DFT results

ZrTaMoSi₆ (P2) by r2SCAN meta-GGA => Mo-site bond length averaged over the 10 nearest neighbours 2.700 Å
MoW₃Si₈ (C2/m) by DFT (PBE) => Mo-site bond length averaged over the 10 nearest neighbours 2.625 Å
Zr₂TiMoSi₈ (P2) by DFT (PBEsol) => Mo-site bond length averaged over the 10 nearest neighbours 2.712 Å
MoNi₃Ge₂Si₂ (Pm) by DFT (PBEsol) => Mo-site bond length averaged over the 10 nearest neighbours 2.634 Å